r²SCAN run on zinc-blende GeSi, Y_Ge defect (remark: this charge state isn't settled) finished: r_min(Y–Si), charge state q = +1 = 2.71 angstrom, Y off-site displacement, q = +1 = 1.14 angstrom
HSE run on GeSi3 in #115, Y_Ge defect, chemically ordered alloy finished: r_min(Y–Si), charge state q = 0 = 2.73 angstrom, Y off-site displacement, q = 0 = 0.90 angstrom, r_min(Y–Si), charge state q = -1 = 2.76 angstrom, Y off-site displacement, q = -1 = 0.96 angstrom